Simulation summary

## Sn2GeSeTe2 (space group P3m1), +1.5% shear strain between [1-100] and [0001]
GGA-PBE results
remark: doubtful: the gap is so narrow that the bands may be inverted
average electron effective mass: 0.14 m_e

## Cd<sub>4</sub>Zn<sub>4</sub>S<sub>7</sub>Se (space group P3m1, #156)
optB88-vdW results
average electron effective mass: 0.12 m_e